| formula | case | method | remark | core-level Ru 3d5/2 binding-energy shift (relative to the substrate's own line) [eV] |
|---|---|---|---|---|
| pristine RuAl (110) facet | surface Ru atom (bonded to 6 Al and 4 Ru, and to Br of the adsorbate; 0.1 Å above the adsorbate-free surface's top heavy atom; one of 2 alike) beside intact adsorbed SiBr4, adsorbed at an areal density of 1.00/nm² | RPBE ΔSCF on r²SCAN+rVV10 geometries | its lab check passed, but had no case like this; at best metastable, as a reacted form is lower | 0.01 |